- Cd4ZnS3Se2 (Imm2), (100) face, 8.2 Å thick: optB86b-vdW E_vac − E_CBM 4.38 eV
- gray tin (Sn), (001) face, H-capped slab of thickness 13.1 Å: PBE+D3(BJ) E_vac − E_CBM 4.05 eV
- LaSi2TaO8 (I-4m2), (100) surface, 6.9 Å film: r2SCAN meta-GGA E_vac − E_CBM 3.87 eV
- orthorhombic tridymite (SiO2) (C222_1), (110) face, 13.1 Å thick: PBEsol+D3(BJ) E_vac − E_CBM 4.83 eV; vs lab value: SiO2 (amorphous): electron affinity = 0.9 eV (298 K)
- In3Ga2As3Sb2 (R3m), (11-20) surface, 6.6 Å film: DFT (PBE) E_vac − E_CBM 4.41 eV
- BiSbI6 (R3), sheet, 1 layer: PBE+D3 E_vac − E_CBM 3.90 eV
- WMoS4 (Cm), sheet, 2 layers: r²SCAN+rVV10 (remark: doubtful) E_vac − E_CBM 4.24 eV
- CdZnSeTe (R3m), (11-20) surface, 6.4 Å film: WC E_vac − E_CBM 3.95 eV
- HfZrO4 (P2_1/c), (001) face, 10.7 Å thick: HSE06@PBE E_vac − E_CBM 2.32 eV
- zinc-blende GaN (F-43m), (110) surface, 8.0 Å film: PBE0@PBE E_vac − E_CBM 3.73 eV; vs lab value: GaN (P63mc): electron affinity = 4.1 eV
- beta-Mg2Si, (110) face, 11.2 Å thick: DFT (PBEsol) E_vac − E_CBM 3.72 eV
- matlockite-type LaOCl, (100) face, 8.3 Å thick: DFT (PBE) E_vac − E_CBM 1.65 eV
- InAlPAs (Cc), (010) face, 4.1 Å thick: RPBE E_vac − E_CBM 3.36 eV
- ZrPtS2Se2 (Pm), 2D form, 2L: rev-vdW-DF2 (remark: doubtful) E_vac − E_CBM 5.61 eV
- CdHfO3 (C2/m), (001) face, 21.2 Å thick: DFT-LDA E_vac − E_CBM 4.13 eV
- Bi2Sb2SeTe5 (Cm), (010) face, 6.4 Å thick: DFT (PBEsol) E_vac − E_CBM 4.43 eV
- InN (F-43m), (110) surface, 3.5 Å film: DFT-LDA E_vac − E_CBM 4.64 eV; vs lab value: InN (P63mc): electron affinity = 5.8 eV (approximate)
- Ga2GeSiO7 (Cm), (010) face, 4.1 Å thick: HSE06@PBE E_vac − E_CBM 4.22 eV
- ZnTe (F-43m), (110) face, 12.9 Å thick: DFT (PBE) E_vac − E_CBM 3.37 eV; vs lab value: ZnTe (cubic, F-43m): electron affinity = 3.5 eV
- K2PtCl6-type Rb2TiCl6, (111) face, 17.7 Å thick: WC E_vac − E_CBM 4.37 eV
- O1-NiO2 (P-3m1), sheet, 1 layer: HSE06 hybrid DFT E_vac − E_CBM 6.83 eV
- PdPtBr4, 2D form: DFT (PBEsol) (remark: doubtful) E_vac − E_CBM 4.67 eV
- InGaN2 (Pmn21), (100) surface, 10.2 Å film: DFT (PBE) E_vac − E_CBM 4.69 eV
- Ga4AlPAs4 (Cm), (010) surface, 7.9 Å film: r2SCAN meta-GGA E_vac − E_CBM 4.05 eV
- In5As4Sb (R3m), (11-20) surface, 6.6 Å film: DFT-LDA E_vac − E_CBM 4.64 eV
- PbGeS3, neutral Pb vacancy defect in a sheet, periodic cell with 20 atoms: DFT (PBEsol) (remark: doubtful) E_vac − E_CBM 5.35 eV
- MgZn3S3Se (Cm), (010) face, 9.7 Å thick: TPSS E_vac − E_CBM 3.30 eV
- InGaAl2N4 (Cm), (010) face, 8.1 Å thick: PBE+D3(BJ) E_vac − E_CBM 3.98 eV
- Sn2GeBi3Sb3Se12, 2D form: revPBE (remark: doubtful) E_vac − E_CBM 5.27 eV
- ScNbP2Br2 (Pm), 2D form, 2L: HSE03 (remark: doubtful) E_vac − E_CBM 4.63 eV
- Cu2O (Pn-3m), (111) face, 7.3 Å thick: DFT (PBE) E_vac − E_CBM 4.33 eV; vs lab value: Cu2O (Pn-3m): electron affinity = 3.1 eV (approximate value)
- ZrTiSeSO4, 2D form: DFT (PBEsol) (remark: doubtful) E_vac − E_CBM 5.06 eV